DFT results

## Sn3Ge3STe5 (P1), neutral Sn-site vacancy (next to 6 Te), 24-atom cell
DFT-PBEsol results
average displacement of first-nearest-neighbor atoms away from the defect site: -0.088 Å
greatest distance moved by any host atom: 0.405 Å